DFT results

Compound, System, Functional, Remark, Bader partial charge on the reacting W atom in the transition-state structure [e], Bader partial charge on the reacting C atom in the transition-state structure [e], Bader partial charge on the reacting H atom in the transition-state structure [e]
clean (110) surface of tungsten, "reaction OctPO3H2 → C8H18O3P* + H* (by C-H scission; OctPO3H2 = octylphosphonic acid), 1.48 nm² cell", r2SCAN+rVV10, crowded by its periodic images, 0.14, -0.91, -0.10